Simulation summary

With PET-MAD-S 1.6+D3(BJ) (machine-learned potential), we obtain for Mg3CdZn2Se6 [P3m1] a shear modulus (Hill average) of 18.83 GPa, a Young's modulus (Hill average) of 50.45 GPa, an elastic constant C11 of 78.85 GPa, an elastic constant C12 of 40.11 GPa, an elastic constant C13 of 35.76 GPa and an elastic constant C33 of 92.54 GPa.

With SevenNet-0+D3(BJ) (machine-learned potential), we obtain for AlZnAsSe [R3m] a shear modulus (Hill average) of 25.71 GPa, a Young's modulus (Hill average) of 68.42 GPa, an elastic constant C11 of 106.7 GPa, an elastic constant C12 of 49.77 GPa, an elastic constant C13 of 44.28 GPa and an elastic constant C33 of 116.5 GPa.

With PET-OMat-S (machine-learned potential), we obtain for Zn<sub>4</sub>Be<sub>4</sub>S<sub>7</sub>Se [P3m1] a shear modulus (Hill average) of 42.50 GPa, a Young's modulus (Hill average) of 107.3 GPa, an elastic constant C11 of 129.6 GPa, an elastic constant C12 of 48.42 GPa, an elastic constant C13 of 38.06 GPa and an elastic constant C33 of 169.5 GPa.

With PBEsol, we obtain for GaIn<sub>4</sub>As<sub>4</sub>Sb [I-4m2] a shear modulus (Hill average) of 26.12 GPa, a Young's modulus (Hill average) of 67.53 GPa, an elastic constant C11 of 93.46 GPa, an elastic constant C12 of 26.96 GPa, an elastic constant C13 of 42.63 GPa and an elastic constant C33 of 77.15 GPa.

With PET-MAD-S 1.6 (machine-learned potential), we obtain for In<sub>3</sub>PdIrTi<sub>3</sub> [P-6] a shear modulus (Hill average) of 55.38 GPa, a Young's modulus (Hill average) of 144.0 GPa, an elastic constant C11 of 188.7 GPa, an elastic constant C12 of 79.90 GPa, an elastic constant C13 of 91.99 GPa and an elastic constant C33 of 178.1 GPa.

With PET-MAD-S 1.6 (machine-learned potential), we obtain for MoWCSi [Pmm2] a shear modulus (Hill average) of 97.96 GPa, a Young's modulus (Hill average) of 261.2 GPa, a Poisson's ratio (Hill average) of 0.333, a longitudinal speed of sound in a polycrystal of 6.175 km/s, a transverse speed of sound in a polycrystal of 3.087 km/s and an elastic Debye temperature of 439.4 K.

Calculations on Zn<sub>2</sub>HgSSe<sub>2</sub> [P3m1] with PBEsol yield a shear modulus (Hill average) of 22.56 GPa, a Young's modulus (Hill average) of 60.33 GPa, an elastic constant C11 of 92.03 GPa, an elastic constant C12 of 42.71 GPa, an elastic constant C13 of 42.81 GPa and an elastic constant C33 of 117.2 GPa.

Calculations on LiAg4Br5 [I4/m] with PBEsol yield a shear modulus (Hill average) of 11.33 GPa, a Young's modulus (Hill average) of 31.39 GPa, an elastic constant C11 of 65.50 GPa, an elastic constant C12 of 37.06 GPa and an elastic constant C13 of 34.06 GPa.